Computed values

Task: estimate the r2SCAN+rVV10 shifted to the HSE06 gap result for rhombohedral Br$_6$LaPu (R$\bar{3}$).
Answer: refractive index at long wavelengths 1.82, electronic permittivity 3.32, refractive index at 589 nm 1.85, birefringence at long wavelengths 0.003, birefringence at 589 nm 0.003 and Abbe number 37